When a neutral Cuᵢ center in Tl₂O (R3̄m, rhombohedral) (O-rich limit, 24-atom supercell) is calculated with r2SCAN+rVV10 (remark: doubtful), the defect formation energy is 0.98 eV. We ran r2SCAN meta-GGA on a neutral Ti vacancy in Fr4TiSe4 (I-42m) (36-atom cell, from the pure elements) and found that its defect formation energy is 8.13 eV. We ran HSE06 hybrid DFT on a neutral Pd_Zn center in Zn₂Pd₈P (P4/mmm, tetragonal) (44-atom cell, μ_i = μ_i(pure element)) (remark: doubtful: it includes the strain energy of another functional's geometry) and found that its defect formation energy is 1.33 eV. When a neutral In-on-Bi antisite in In2BiSbTe4 (P2/m) (32-atom cell, from the pure elements) is calculated with DFT (PBEsol) (remark: doubtful), the defect formation energy is -0.26 eV. We ran DFT-LDA on a neutral V_Si center (site 1 of 6) in Si₆C₅Ge (Pm, monoclinic) (24-atom cell, μ_i = μ_i(pure element)) (remark: doubtful: it includes the strain energy of another functional's geometry) and found that its defect formation energy is 0.53 eV. When a neutral V_Ni center (next to 6 Ir and 6 Ni) in Ni₅Ir₄ (I4/mmm, tetragonal) (Ni-rich limit, 27-atom supercell) is calculated with HSE06 hybrid DFT (remark: doubtful: it includes the strain energy of another functional's geometry), the defect formation energy is 1.43 eV. We ran BEEF-vdW on a neutral Nᵢ center in Al₄Y₃Ge₂ (P31m, trigonal) (27-atom cell, μ_i = μ_i(pure element)) (remark: doubtful: it includes the strain energy of another functional's geometry) and found that its defect formation energy is -1.73 eV. When a neutral As-on-P antisite in La2Pd2PAsO2 (P4mm) (32-atom cell, from the pure elements) is calculated with HSE06 hybrid DFT (remark: doubtful: it includes the strain energy of another functional's geometry), the defect formation energy is 0.05 eV. We ran PET-OMat-S (machine-learned potential) on a neutral V_C center (site 4 of 5) in WTaTi₃C₅ (R3m, rhombohedral) (40-atom cell, μ_i = μ_i(pure element)) and found that its defect formation energy is -0.07 eV. When a neutral Hᵢ center in AuPd₆Fe₂ (Fmmm, orthorhombic) (27-atom cell, μ_i = μ_i(pure element)) is calculated with BLYP (remark: doubtful: it includes the strain energy of another functional's geometry), the defect formation energy is 0.42 eV. When a neutral V_P center (next to 1 Al and 3 In) in Al₂In₂N₃P (Pm, monoclinic) (32-atom cell, μ_i = μ_i(pure element)) is calculated with r2SCAN meta-GGA, the defect formation energy is 0.22 eV. We ran DFT (PBEsol) on a neutral V_Te center (next to 1 Hg, 1 Pb and 2 Zn) in Zn₂HgPbTe₄ (Pmm2, orthorhombic) (32-atom cell, μ_i = μ_i(pure element)) and found that its defect formation energy is 1.05 eV. When a neutral V_N center (next to 2 Hf, 2 Ti and 2 Zr) in Ti₂Zr₃Hf₃N₈ (Cm, monoclinic) (48-atom cell, μ_i = μ_i(pure element)) is calculated with WC (remark: doubtful: it includes the strain energy of another functional's geometry), the defect formation energy is 3.85 eV. We ran r2SCAN meta-GGA on a neutral V_N center (next to 2 Cr and 4 Ti) in CrTi₄CN₄ (C2/m, monoclinic) (30-atom cell, μ_i = μ_i(pure element)) (remark: not the ground state; doubtful: it includes the strain energy of another functional's geometry) and found that its defect formation energy is 2.74 eV. We ran GAM on a neutral Ge-on-P antisite in Ca2Co4Ge3P (P4mm) (40-atom cell, from the pure elements) (remark: doubtful: it includes the strain energy of another functional's geometry) and found that its defect formation energy is 1.15 eV. When a neutral B interstitial in Ni2AlO4 (I41/amd) (28-atom cell, from the pure elements) is calculated with r2SCAN meta-GGA, the defect formation energy is -2.35 eV. When a neutral Ge vacancy in Ba9Ge4O (C2/m) (28-atom cell, from the pure elements) is calculated with r2SCAN+D3(BJ)-ATM, the defect formation energy is 2.50 eV. We ran PET-OMat-S (machine-learned potential) on a neutral V_Ag center in AgMgCl₃ (P2₁/m, monoclinic) (40-atom cell, μ_i = μ_i(pure element)) and found that its defect formation energy is 0.37 eV. We ran MACE-MPA-0 (machine-learned potential) on a neutral Mg vacancy in MgYScAl (F-43m) (32-atom cell, from the pure elements) and found that its defect formation energy is 0.87 eV. We ran DFT (PBEsol) on a neutral V_Sb center in MnFrSb (P4/nmm, tetragonal) (24-atom cell, μ_i = μ_i(pure element)) and found that its defect formation energy is 3.21 eV. We ran r2SCAN+SOC on a neutral V_Se center (next to 2 Bi, 3 In and 1 La) in BiIn₂LaSe₄ (P2/m, monoclinic) (32-atom cell, μ_i = μ_i(pure element)) (remark: doubtful: it includes the strain energy of another functional's geometry) and found that its defect formation energy is 1.81 eV. When a neutral V_Cr center in HfTiCrN₃ (P3m1, trigonal) (24-atom cell, μ_i = μ_i(pure element)) is calculated with DFT (PBEsol) (remark: not the ground state), the defect formation energy is 0.77 eV. We ran HSE06 hybrid DFT on a neutral V_Sb center (site 3 of 5) in Al₆Ga₄P₅Sb₅ (P1, triclinic) (40-atom cell, μ_i = μ_i(pure element)) (remark: doubtful: it includes the strain energy of another functional's geometry) and found that its defect formation energy is 3.50 eV. When a neutral In_P center (next to 4 In) in AlIn₆P₂As₅ (Cm, monoclinic) (42-atom cell, μ_i = μ_i(pure element)) is calculated with PET-OMat-S (machine-learned potential), the defect formation energy is 2.04 eV. We ran OFR2 on a neutral Ir_Y center in Ir₄YCa (F4̄3m, cubic) (24-atom cell, μ_i = μ_i(pure element)) (remark: doubtful: it includes the strain energy of another functional's geometry) and found that its defect formation energy is 4.67 eV. We ran PET-MAD-S 1.6 (machine-learned potential) on a neutral V_Se center (next to 1 Ag and 3 Mo) in AgMo₆Se₈ Chevrel phase (30-atom cell, μ_i = μ_i(pure element)) and found that its defect formation energy is 1.80 eV. We ran DFT (PBEsol) on a neutral S vacancy (site 1 of 4) in Cd3S2Te (Cm) (36-atom cell, from the pure elements) and found that its defect formation energy is 2.78 eV. We ran optB88-vdW on a neutral C interstitial in SrAl (Cmcm) (32-atom cell, Al-rich) (remark: doubtful: it includes the strain energy of another functional's geometry) and found that its defect formation energy is 0.83 eV. We ran DFT (PBEsol) on a neutral Sr_Pt center (4-fold site) in AuPt₃Sr₂As₄ (P4̄m2, tetragonal) (40-atom cell, μ_i = μ_i(pure element)) and found that its defect formation energy is -0.26 eV. We ran PET-OMat-S (machine-learned potential) on a neutral V_N center (site 2 of 8) in Al₄GaIn₃N₈ (Cm, monoclinic) (32-atom cell, μ_i = μ_i(pure element)) and found that its defect formation energy is 3.13 eV. When a neutral V_N center (site 3 of 7) in AlGa₆N₇ (Cm, monoclinic) (28-atom cell, μ_i = μ_i(pure element)) is calculated with r2SCAN+D3(BJ), the defect formation energy is 4.70 eV. When a neutral Hg vacancy (next to 4 Te) in Cd3Hg3SeTe5 (P1) (24-atom cell, from the pure elements) is calculated with PET-OMat-S (machine-learned potential), the defect formation energy is 1.63 eV.